1. Ta3MoAs3P (Cm): mBEEF density of states within about 0.2 eV of the Fermi level 0.378 states/eV per atom
2. Zr2TiGe2 (P4/mbm), (100) surface, 10.4 Å film: LDA density of states within about 0.2 eV of the Fermi level 1.212 states/eV per atom
3. Ca-Nb-Rh compound CaNbRh2 (P4/mmm), (110) surface plane, 8.9 Å film: HSE density of states within about 0.2 eV of the Fermi level 0.558 states/eV per atom
4. Mg-Rh-Pt-Au compound Mg4Rh2PtAu (R-3m), (10-10) surface plane, 6.4 Å film: r²SCAN+SOC density of states within about 0.2 eV of the Fermi level 0.406 states/eV per atom